[PBE] alpha-PtTi, Zn substitutional on Pt, 1 out of 16: substitution energy = 1.32 eV
[r2SCAN] WSiC2 (space group P6_3mc), Cr substitutional on W, 1 out of 8 (remark: doubtful): substitution energy = -0.41 eV
[LDA] chalcopyrite CuAlS2 (space group I-42d), Si substituting for Al, 1 in 8: substitution energy = 2.94 eV
[MACE-MPA-0 (machine-learned potential)] AlOs2Ta (space group Fm-3m), Ga substitutional on Al, 1 out of 8: substitution energy = 1.04 eV